First-principles data

We ran HSE06 hybrid DFT on hexagonal Ge3 Si1 (space group P6_3mc) and found that its calculated band gap is 0.82 eV.